{"formula": "orthorhombic Ga3 N1 P2", "sg": "Imm2", "xc": "r2SCAN", "isotropic shear modulus μ (Hill approximation) [GPa]": 68.20, "E_Hill [GPa]": 169.3, "VRH Poisson's ratio": 0.241, "empirically estimated Vickers hardness [GPa]": 10.30, "v_L (polycrystal) [km s⁻¹]": 6.546}
{"formula": "MgCd2ZnSe4", "sg": "R3m", "xc": "PBEsol", "C13 [GPa]": 36.56, "C33 [GPa]": 88.70, "C44 [GPa]": 14.56, "VRH Poisson's ratio": 0.354, "v_L (polycrystal) [km s⁻¹]": 3.886, "speed of sound (shear waves, polycrystal) [km s⁻¹]": 1.849}
{"formula": "hexagonal N3 Nb1 V1 Zr1", "sg": "P6322", "xc": "r2SCAN", "D(E) averaged from about 0.4 eV below to about 0.4 eV above E_F [states/eV per atom]": 0.401, "spin polarization near the Fermi level [%]": -24.03, "highest spin moment of any atom [μ_B]": 1.285}
{"formula": "hexagonal Al1 Mn1 Nb1", "sg": "P63/mmc", "xc": "r2SCAN", "spin polarization near the Fermi level [%]": 2.85, "highest spin moment of any atom [μ_B]": 3.457}